First-principles data

At the r2SCAN level, Mn2FeNiN [P4/mmm] shows an imaginary part of the dielectric constant due to interband transitions at 3 eV of 16 and an imaginary part of the dielectric constant due to interband transitions at 5 eV of 8.0. According to r2SCAN, Sc3MgNi8 [R3m] has a first-neighbor distance r(Ni–Ni) of 2.39 Å, a dNN(Sc–Ni) of 2.77 Å and a dNN(Mg–Ni) of 2.81 Å.